First-principles data

PBE predicts that Nb2ScLaO8 in I-4 has a mean atomic volume of 13 Å³ per atom.

PBEsol predicts that a neutral P vacancy in InP in I-4m2 (under +2% of biaxial strain in the (001) plane, 32-atom cell) has an average outward relaxation of the first-neighbor shell around the defect of -0.233 angstrom and a maximum atomic displacement in the host lattice of 0.259 angstrom.